Crystal & Symmetry & Case & Functional & Remark & Result \\
\hline
VMo2S5Se & P3m1 & - & rVV10 & - & N(E) within ~0.2 eV of E$_F$ 0.214 states/eV per atom; spin polarization near the Fermi level -60.46 %; Hill shear modulus 33.05 GPa; modulus of elasticity (Hill average) 82.43 GPa; elastic tensor component C$_{11}$ 188.5 GPa; elastic tensor component C$_{12}$ 52.48 GPa \\
Si$_5$C & P$\bar{6}$m2 & under uniaxial strain of -3% in the [1$\bar{1}$00] direction, other dimensions fixed & MEAM (force field) & without LO-TO splitting & maximum zone-center phonon frequency (no LO-TO splitting) 817 cm-1 \\